{"formula": "[NbO(H3SiO4)2(OH)(H2O)2] (solvent: water)", "case": "distorted octahedral, singlet, ligand bound by 2 O, protonated at O ×6; ligand, in any protonation state: silicate", "xc": "B3LYP-D4/C-PCM with no outer waters", "shortest bond length from Nb to the ligand's O [Å]": 1.949, "longest bond length from Nb to the ligand's O [Å]": 1.977, "bond length from Nb to oxo [Å]": 1.731, "bond length from Nb to hydroxide [Å]": 1.986, "shortest bond length from Nb to water [Å]": 2.251, "longest bond length from Nb to water [Å]": 2.480}